PBEsol run on A15 Mo₃Ge, substitutional Pd on the Ge site, 1 in 8 finished: density of states N(E) averaged over approximately EF ± 0.4 eV = 0.500 states/eV per atom
PBEsol run on La2Ni3P4 (P-4m2), Mn substituting for Ni (site 3 of 3), 1 in 12 finished: density of states N(E) averaged over approximately EF ± 0.4 eV = 0.463 states/eV per atom, electron spin polarization in an energy window around EF = -4.78 %, net μ_spin per cell = 1.952 Bohr magnetons, largest local magnetic moment (spin contribution) = 1.683 Bohr magnetons
r2SCAN run on SrLaIr₂Ga₂ (P3̄m1) finished: density of states N(E) averaged over approximately EF ± 0.4 eV = 0.559 states/eV per atom
r2SCAN run on TaW₂MoP₄ (P6̄m2), substitutional Cl on the P site (next to 3 Ta and 3 W), 1 in 16 finished: density of states N(E) averaged over approximately EF ± 0.4 eV = 0.433 states/eV per atom
OFR2 run on TiAl3 (Fmmm) finished: density of states N(E) averaged over approximately EF ± 0.4 eV = 0.456 states/eV per atom
r2SCAN run on VRh₃ (Pm3̄m), substitutional Ti on the vanadium site, 25% Ti finished: density of states N(E) averaged over approximately EF ± 0.4 eV = 0.665 states/eV per atom
v2-sregTM run on MgGa₂Al₂ (I4/mmm), neutral antisite Al on the Mg sublattice, 45-atom cell (remark: doubtful) finished: density of states N(E) averaged over approximately EF ± 0.4 eV = 0.293 states/eV per atom
r²SCAN+SOC run on Mg₂Ta₂Ir₃ (R3̄m) finished: density of states N(E) averaged over approximately EF ± 0.4 eV = 0.339 states/eV per atom
r2SCAN run on ordered ScSe₀.₈S₀.₂ (I4/m), neutral antisite S on the Se sublattice, 30-atom cell (remark: doubtful: the average over energy may be far from the value at the Fermi level itself, and can even change the other way) finished: density of states N(E) averaged over approximately EF ± 0.4 eV = 0.496 states/eV per atom
r²SCAN+SOC run on Nb₂B₃ (C2/c), substitutional Ti on the Nb site (12-fold site), 1 in 20 finished: density of states N(E) averaged over approximately EF ± 0.4 eV = 0.274 states/eV per atom
r2SCAN run on PdCu₃Ga₃ (P6₃/m) finished: density of states N(E) averaged over approximately EF ± 0.4 eV = 0.259 states/eV per atom
AM05 run on B2 RuAl (Pm-3m) finished: density of states N(E) averaged over approximately EF ± 0.4 eV = 0.757 states/eV per atom
PBEsol run on ZnPbSe₂ (P4/mmm) finished: density of states N(E) averaged over approximately EF ± 0.4 eV = 0.231 states/eV per atom, Hill shear modulus = 26.84 GPa, VRH Young's modulus = 70.01 GPa, ΔH_mix relative to PbSe (Fm3̄m) and ZnSe (Fm3̄m) = 162.8 meV/atom, polycrystalline Poisson's ratio ν (Hill average) = 0.304, polycrystalline longitudinal sound velocity = 3.566 km s⁻¹
HISS run on LaTiAlGe₂ (I4̄m2), substitutional W on the Ti site, 1 in 5 finished: density of states N(E) averaged over approximately EF ± 0.4 eV = 0.405 states/eV per atom
HSEsol run on Y₂Pd₄Ga₃Ge (P4̄m2), neutral Pd vacancy (site 2 of 3), 30-atom cell finished: density of states N(E) averaged over approximately EF ± 0.4 eV = 0.395 states/eV per atom
LDA run on IrRh (R3̄m), substitutional Cu on the Ir site, 1 in 16 finished: density of states N(E) averaged over approximately EF ± 0.4 eV = 1.142 states/eV per atom
rev-vdW-DF2 run on Ca2Ni4ZnP3 (P-4m2), neutral C interstitial, 30-atom cell finished: density of states N(E) averaged over approximately EF ± 0.4 eV = 0.462 states/eV per atom
PBEsol run on La₂Ir₄CuSi₃ (P4̄m2) finished: density of states N(E) averaged over approximately EF ± 0.4 eV = 0.511 states/eV per atom
r²SCAN+rVV10 run on In₃Se₄, 2D sheet finished: density of states N(E) averaged over approximately EF ± 0.4 eV = 0.170 states/eV per atom
HSE06 run on LaZrAs (P4/nmm), neutral La-on-Zr antisite, 24-atom cell finished: density of states N(E) averaged over approximately EF ± 0.4 eV = 0.649 states/eV per atom
BEEF-vdW run on Ge₂Si₅C (P3m1), neutral antisite Ge on the Si sublattice (site 2 of 5), 32-atom cell finished: density of states N(E) averaged over approximately EF ± 0.4 eV = 0.074 states/eV per atom
PBEsol run on Mg₆IrZn (I4/mmm) finished: density of states N(E) averaged over approximately EF ± 0.4 eV = 0.320 states/eV per atom
r²SCAN+SOC run on A15 Nb₃Pt (Pm3̄n), substitutional Ta on the Pt site, 1 in 8 finished: density of states N(E) averaged over approximately EF ± 0.4 eV = 0.925 states/eV per atom
HSE06 run on FeRh₄Si₂ (R3̄m), substitutional Ni on the Fe site, 1 in 4 finished: density of states N(E) averaged over approximately EF ± 0.4 eV = 0.244 states/eV per atom, electron spin polarization in an energy window around EF = -10.45 %, net μ_spin per cell = 15.26 Bohr magnetons, largest local magnetic moment (spin contribution) = 3.594 Bohr magnetons
r²SCAN+D3(BJ) run on Sn4S5Te3 (P3m1), neutral Sn vacancy (site 1 of 4), 36-atom cell finished: density of states N(E) averaged over approximately EF ± 0.4 eV = 0.282 states/eV per atom
r²SCAN+rVV10 run on Mn₂CoGa (F4̄3m), substitutional Ge on the Ga site, 1 in 8 finished: density of states N(E) averaged over approximately EF ± 0.4 eV = 0.358 states/eV per atom, electron spin polarization in an energy window around EF = 18.22 %, net μ_spin per cell = 65.01 Bohr magnetons, largest local magnetic moment (spin contribution) = 3.609 Bohr magnetons
r2SCAN run on Hf₃Zr₂C₃N₂ (Cm) (remark: doubtful: the k-mesh, or the interpolation on it, may be too coarse) finished: density of states N(E) averaged over approximately EF ± 0.4 eV = 0.209 states/eV per atom
r2SCAN run on Y₈PTe₄Se₃ (R3̄m), neutral He at an interstitial site, 32-atom cell finished: density of states N(E) averaged over approximately EF ± 0.4 eV = 0.389 states/eV per atom
r2SCAN run on L12 ScAl3 (Pm-3m), neutral Al vacancy, 32-atom cell finished: density of states N(E) averaged over approximately EF ± 0.4 eV = 0.327 states/eV per atom
PBEsol run on VRh6Ga (P4/mmm), neutral Rh vacancy (next to 8 Rh and 4 V), 32-atom cell finished: density of states N(E) averaged over approximately EF ± 0.4 eV = 0.941 states/eV per atom
PBEsol run on Y₆As₂SbBi₃ (P1̄) finished: density of states N(E) averaged over approximately EF ± 0.4 eV = 0.199 states/eV per atom
HSE06 run on Y₄AuGaO (P2₁/m), neutral antisite Au on the Ga sublattice, 28-atom cell finished: density of states N(E) averaged over approximately EF ± 0.4 eV = 0.387 states/eV per atom